Computed values

DFT (PBE) gives HfZrSi2O8 (I-4m2) (+0.8% biaxial strain in the (001) plane) a lattice parameter a of 6.715 Å, a unit-cell edge length c of 5.989 Å, a volumetric mass density of 5.582 g/cm^3, a mean nearest-neighbour (NN) spacing of 1.729 Å, a minimum first-shell coordination distance d_min of Zr of 2.169 Å and a distance from zirconium to the furthest atom in its first coordination sphere of 2.276 Å.

DFT (PBE) gives orthorhombic CdZn3Se4 (Pmm2) (+3.6% (100) biaxial strain) a lattice parameter a of 4.024 Å, a cell length b of 8.584 Å, a unit-cell edge length c of 6.072 Å, a volumetric mass density of 4.943 g/cm^3, a mean nearest-neighbour (NN) spacing of 2.542 Å and a minimum first-shell coordination distance d_min of Zn of 2.511 Å.